[r2SCAN] Li4As2O7 (C2, no. 5): net spin moment = 0.00 μ_B/atom
[r2SCAN] Be4ZrSc (F-43m, no. 216): net spin moment = 0.19 μ_B/atom
[PBE] SnPtSb2 (Immm, no. 71): net spin moment = 0.00 μ_B/atom
[r2SCAN] Rh2OsLaSi2 (Cmmm, no. 65): net spin moment = 0.00 μ_B/atom